DFT results

HfPtO4 (I4_1md, #109) by WC -> lowest zone-center optical phonon frequency (negative if imaginary) 56.49 cm-1
Ir2InGa (P4/mmm, #123) by r2SCAN meta-GGA -> lowest zone-center optical phonon frequency (negative if imaginary) 65.45 cm-1
Zr6ScGa2P3 (C2/m) by MACE-MPA-0 (machine-learned potential) -> lowest zone-center optical phonon frequency (negative if imaginary) 65.45 cm-1
SrCuAgGeS3Se (P1, #1) by PET-OMAD-S (machine-learned potential) -> lowest zone-center optical phonon frequency (negative if imaginary) 37.09 cm-1